Simulation summary

We ran SevenNet-0 (machine-learned potential) on AuGa (space group Pnma) (remark: doubtful: it relaxed to a cell whose proportions differ from the given one's by over 8%) and found that its formation energy from the elements is -0.22 eV/atom. We ran r²SCAN+SOC on BaCdBiBr (space group R-3m) and found that its V/N is 36.3 Å³/atom. We ran HSE06+D3(BJ) on HfSn2S5Se (space group P3m1) (using the HfTi2S5Se cell parameters) and found that its calculated smallest valence-to-conduction band gap at the same k-point is 1.419 eV. We ran GGA-PBEsol on WSi (space group P4/nmm) (-1% uniaxial strain along [100]) and found that its calculated bandgap is 0.00 eV. We ran GGA-PBEsol on ZnTiF6 (space group Fm-3m) and found that its lowest zone-center optical phonon frequency (negative if imaginary) is -32.18 1/cm, its average high-frequency dielectric constant is 2.495, its direction-averaged n(0) is 1.580 and its double refraction (n_e − n_o) is 0.000. We ran SevenNet-0 (machine-learned potential) on TlNO3 (space group R3m) and found that its formation energy from the elements is -0.64 eV/atom. As measured, TlNO3 (Pnma) has a formation enthalpy of -58.2 kcal/mol, or -0.505 eV/atom (298 K). When CsNbS2 (space group P-6m2) is calculated with DFT-LDA, the V/N is 21.1 Å³/atom. We ran BLYP on LuHOSe (space group P21/m) (remark: doubtful: it includes the strain energy of another functional's geometry) and found that its formation energy from the elements is -1.92 eV/atom. We ran EAM (force field) on Pt5Cu4 (space group I4/mmm) and found that its C44 is 82.00 GPa, its isotropic Poisson ratio (VRH) is 0.383, its v_L (polycrystal) is 3.990 km/s, its aggregate shear-wave velocity V_S is 1.740 km/s and its elastic-constant Debye temperature T_D is 248.4 K. When ZrSnPtSe6 (space group Cm) is calculated with DFT-LDA (remark: doubtful: it includes the strain energy of another functional's geometry), the formation energy from the elements is -0.67 eV/atom. We ran SevenNet-l3i5 (machine-learned potential) on Rb2OsO2F4 (space group C2/m) and found that its incompressibility is 21 GPa. We ran HSE on Mg3PdAl3Ge2 (space group P-62m) and found that its calculated bandgap is 0.00 eV.